| crystal | system | method | remark | formation energy (against NH3(g) and H2(g)) [eV] |
|---|---|---|---|---|
| N adatom on Mo(110) already carrying 1.7 C6H6 species/nm² | 1.75 nm² surface supercell | rev-vdW-DF2 | this method missed its lab check on clean surfaces | -1.03 |